First-principles data

Q: What does r2SCAN meta-GGA give for CHf2N2Zr in C2?
A: The computed band gap is 0.00 eV.

Q: What does rev-vdW-DF2 give for Cu3S2Se2Ta in Cmm2?
A: The hole mass (harmonic mean over directions) is 0.643 m_e.

Task: estimate the DFT (PBE) result for a neutral Sn interstitial in SnSi3 in Pmma (32-atom cell).
Answer: largest shift of a host atom 2.210 Å

Q: What does DFT (PBE) give for a neutral oxygen vacancy (V_O) in HfO4Zn2 in Fd-3m (28-atom supercell)?
A: The mean outward shift of the defect site's first shell of neighbours is -0.176 Å and the largest shift of a host atom is 0.560 Å.